Computed values

SiTe2 (C2/c) | HSE06 | calculated band gap: 1.32 eV